DFT results

Crystal & Case & Method & Remark & Result \\
\hline
perovskite-phase BaSnO₃ & (001) film at +3% biaxial strain, space group Fmmm, pseudocubic axes a ≤ b & DFT-PBEsol & the same calculation in r2SCAN+rVV10 missed its lab check; its symmetry isn't settled; r2SCAN+rVV10 missed a lab check of how strain shifts anatase's soft mode & soft-mode wavenumber along a 120 cm^-1; soft-mode frequency (E ∥ b) 114 cm^-1; soft-mode frequency along the c axis 113 cm^-1 \\
hydroxylated (0001) surface of α-Al₂O₃ with a bridging OH coverage of 15.3 per nm² & ordered monolayer of the silanetriol C4H12O3Si (O-H* + R-Si(OH)3 → O-Si(OH)2R* + H2O, R = butyl), 5.11 molecules per nm², 1 per cell & optB88-vdW on rev-vdW-DF2 geometries & this kind of calculation missed its lab check; such changes were mostly too negative; the silanes aren't cross-linked & work function shift ΔΦ on coating (vacuum-level step, excluding band bending) 0.95 eV \\